First-principles data

TPSS run on CsN3 (R-3m, rhombohedral) finished: mean atomic volume = 29 A^3/atom
evGW0@r²SCAN run on Al2PSb (Cm, monoclinic) finished: calculated VBM–CBM gap = 1.7 eV